Calculated properties

crystal & space group & functional & remark & average electron effective mass [mₑ] \\
\hline
Ba$_2$AsTaO$_6$ & Fm$\bar{3}$m & r2SCAN meta-GGA & - & 0.69 \\
SnGe$_3$Si$_8$ & P3m1 & HISS+SOC & - & 0.27 \\
MnAlSn & I4mm & BEEF-vdW & - & 1.00 \\
Cs$_2$K$_2$ZnSb$_2$ & R$\bar{3}$m & DFT-LDA & - & 0.23 \\
KB$_2$SbO$_6$ & R$\bar{3}$ & r2SCAN meta-GGA & - & 0.81 \\
Y$_2$ScAg$_3$O$_6$ & C2/m & GGA-PBEsol & - & 0.60 \\
LiTaRuSi & F$\bar{4}$3m & SCAN & - & 0.33 \\
Zn3HgS3Se & Amm2 & r2SCAN meta-GGA & - & 0.14 \\
Ca$_3$STe$_2$ & I4/mmm & SCAN+rVV10 & doubtful & 0.37 \\
W₂SeSTe₂ & P1 & HSE06+D3(BJ) & - & 0.49 \\
Mg2BeHgTe4 & P-42m & r2SCAN+D3(BJ) & doubtful & 0.16 \\
K$_2$SF$_4$Cl$_2$ & I4/m & HSE06 hybrid DFT & doubtful & 1.22 \\
Hf$_3$S$_3$Se$_2$Te & R3 & SCAN+rVV10 & - & 0.54 \\
Cd4Pb2SSe5 & P3m1 & GGA-PBEsol & - & 0.19 \\
CaGa$_2$S$_2$Te$_2$ & C2 & r2SCAN meta-GGA & - & 0.53 \\
GeSi11 & P3m1 & GFN1-xTB (tight binding) & - & 0.34 \\